Computed values

Task: estimate the r²SCAN+rVV10 result for C₂₄H₃₆N₂O₆S₂ (P-1).
Answer: volume 8.7 Å³ per atom